* α-cristobalite SiO2(101) surface with 4.9 single silanol groups per nm², band of the Si-O stretch of OH bonded to Si (mixed with the wag of CH2 bonded to C and Ru; motion of the slab's own bonds; the higher in wavenumber of 2 such; one mode per cell) at the reacting site after the step O-H* + Ru(EtCp)(dmpd) → O-Ru(dmpd)* + EtCpH (dmpd = 2,4-dimethylpentadienyl), cell area 1.6 nm²: PBEsol (remark: such values missed their lab check in r2SCAN+rVV10; the product may have lower forms) harmonic vibrational wavenumber ν̃ 934 cm^-1